{"formula": "Pt", "sg": "Fm-3m", "case": "(111) surface", "xc": "the study of adsorption in BEEF-vdW (on RPBE's structures)", "BEEF-vdW error estimate for E_ads(O) [eV]": 0.21, "BEEF-vdW ensemble standard deviation of the CO adsorption energy [eV]": 0.24, "Bayesian error estimate (BEEF-vdW) for the difference in oxygen and CO adsorption energies [eV]": 0.30}
{"formula": "NbIr3", "sg": "P63/mmc", "case": "(0001) surface, slab: large", "xc": "the study of adsorption in BEEF-vdW (on RPBE's structures)", "BEEF-vdW error estimate for E_ads(O) [eV]": 0.17, "BEEF-vdW ensemble standard deviation of the CO adsorption energy [eV]": 0.17, "Bayesian error estimate (BEEF-vdW) for the difference in oxygen and CO adsorption energies [eV]": 0.28}
{"formula": "rhombohedral Hf3Zr2Hg2C2N2", "sg": "R-3m", "case": "(0001) surface plane, slab: large", "xc": "the study of adsorption in BEEF-vdW (on RPBE's structures)", "BEEF-vdW error estimate for E_ads(O) [eV]": 0.21}
{"formula": "tetragonal MgPt2Sn3", "sg": "P-4m2", "case": "(101) surface plane, slab: large", "xc": "the study of adsorption in BEEF-vdW (on RPBE's structures)", "BEEF-vdW error estimate for E_ads(O) [eV]": 0.70, "BEEF-vdW ensemble standard deviation of the CO adsorption energy [eV]": 0.13, "Bayesian error estimate (BEEF-vdW) for the difference in oxygen and CO adsorption energies [eV]": 0.77}
{"formula": "tetragonal ordered ScAs0.5P0.5", "sg": "I4_1/amd", "case": "(100) surface plane, slab: large", "xc": "the study of adsorption in BEEF-vdW (on RPBE's structures)", "BEEF-vdW error estimate for E_ads(O) [eV]": 0.25}
{"formula": "orthorhombic Sn4Ir3O14", "sg": "Cmmm", "case": "(100) surface plane", "xc": "the study of adsorption in BEEF-vdW (on RPBE's structures)", "BEEF-vdW error estimate for E_ads(O) [eV]": 0.27, "BEEF-vdW error estimate for E_ads(Cl) [eV]": 0.17, "BEEF-vdW ensemble uncertainty in the adsorption energy difference between O and Cl [eV]": 0.18}
{"formula": "tetragonal RbZr2OTe2", "sg": "P4/mmm", "case": "(001) surface plane", "xc": "the study of adsorption in BEEF-vdW (on RPBE's structures)", "BEEF-vdW error estimate for E_ads(O) [eV]": 0.28, "BEEF-vdW ensemble standard deviation of the H2O adsorption energy [eV]": 0.16, "Bayesian error estimate (BEEF-vdW) for the difference in oxygen and H2O adsorption energies [eV]": 0.25}
{"formula": "CoPt8", "sg": "I4/mmm", "case": "(301) surface", "xc": "the study of adsorption in BEEF-vdW (on RPBE's structures)", "BEEF-vdW error estimate for E_ads(O) [eV]": 0.23, "BEEF-vdW ensemble standard deviation of the CO adsorption energy [eV]": 0.16, "Bayesian error estimate (BEEF-vdW) for the difference in oxygen and CO adsorption energies [eV]": 0.31}
{"formula": "hexagonal Mn2AsTe", "sg": "P-6m2", "case": "(10-11) surface plane, slab: large", "xc": "the study of adsorption in BEEF-vdW (on RPBE's structures)", "BEEF-vdW error estimate for E_ads(O) [eV]": 0.13}
{"formula": "orthorhombic Nb2N3", "sg": "Pnma", "case": "(100) surface plane, slab: large", "xc": "the study of adsorption in BEEF-vdW (on RPBE's structures)", "BEEF-vdW error estimate for E_ads(O) [eV]": 0.24}
{"formula": "monoclinic Zr5TaC6", "sg": "C2/m", "case": "(10-1) surface plane", "xc": "the study of adsorption in BEEF-vdW (on RPBE's structures)", "BEEF-vdW error estimate for E_ads(O) [eV]": 0.14}
{"formula": "Pt3Si", "sg": "Pnma", "case": "(011) surface", "xc": "the study of adsorption in BEEF-vdW (on RPBE's structures)", "BEEF-vdW error estimate for E_ads(O) [eV]": 0.22, "BEEF-vdW error estimate for E_ads(C) [eV]": 0.31, "BEEF-vdW ensemble uncertainty in the adsorption energy difference between C and O [eV]": 0.45}
{"formula": "tetragonal KPd4Se2Cl4", "sg": "P-42m", "case": "(001) surface plane, slab: large", "xc": "the study of adsorption in BEEF-vdW (on RPBE's structures)", "BEEF-vdW error estimate for E_ads(O) [eV]": 0.10, "BEEF-vdW ensemble standard deviation of the OOH adsorption energy [eV]": 0.31, "Bayesian error estimate (BEEF-vdW) for the difference in oxygen and OOH adsorption energies [eV]": 0.22}
{"formula": "rhombohedral Y2Pd6B", "sg": "R-3m", "case": "(10-11) surface plane, slab: large", "xc": "the study of adsorption in BEEF-vdW (on RPBE's structures)", "BEEF-vdW error estimate for E_ads(O) [eV]": 0.21}
{"formula": "hexagonal ReIr3", "sg": "P6_3/mmc", "case": "(0001) surface plane, slab: large", "xc": "the study of adsorption in BEEF-vdW (on RPBE's structures)", "BEEF-vdW error estimate for E_ads(O) [eV]": 0.32, "BEEF-vdW ensemble standard deviation of the CO adsorption energy [eV]": 0.13, "Bayesian error estimate (BEEF-vdW) for the difference in oxygen and CO adsorption energies [eV]": 0.39}
{"formula": "orthorhombic IrCu2Zn", "sg": "Cmcm", "case": "(110) surface plane", "xc": "the study of adsorption in BEEF-vdW (on RPBE's structures)", "BEEF-vdW error estimate for E_ads(O) [eV]": 0.17, "BEEF-vdW ensemble standard deviation of the CO adsorption energy [eV]": 0.25, "Bayesian error estimate (BEEF-vdW) for the difference in oxygen and CO adsorption energies [eV]": 0.33}